Calculated properties

MoBaOF4(001) slab [#57], O-terminated, with F beneath, from the bulk band edges
functional: r2SCAN+U
electron affinity χ: 4.89 eV

BaMnFeF7 [P21/c], (010) surface, ending in F over F and Mn, from the bulk band edges
functional: HSE06 hybrid DFT
electron affinity χ: 4.79 eV

MoAl2O6(100) slab [#136], terminated by 3 O, with Al2Mo beneath, from the bulk band edges
functional: HSE06 hybrid DFT
electron affinity χ: 6.78 eV

InZn2SbO6(11-20) slab [#146], terminated by 2 O, with O beneath, from the bulk band edges
functional: HSE06 hybrid DFT
electron affinity χ: 5.41 eV

PdCa2O4(010) slab [#55], O-terminated, with Pd beneath, from the bulk band edges
functional: r2SCAN meta-GGA
electron affinity χ: 5.40 eV

ScAsS3(001) slab [#62], S-terminated, with As beneath, from the bulk band edges
functional: r2SCAN+rVV10
electron affinity χ: 5.13 eV

chalcopyrite AlCuTe2(101) slab, Cu-terminated, with Te beneath, from the bulk band edges
functional: r2SCAN+rVV10
electron affinity χ: 3.21 eV

Cr10BaS16(010) slab [#2], terminated by 2 S, with 2 Cr beneath, from the bulk band edges
functional: HSE06 hybrid DFT
electron affinity χ: 5.07 eV